DFT results

MACE-MPA-0 (machine-learned potential) gives ZnAg2SnTe4 (I-42m) a ΔH_f of -0.25 eV atom⁻¹.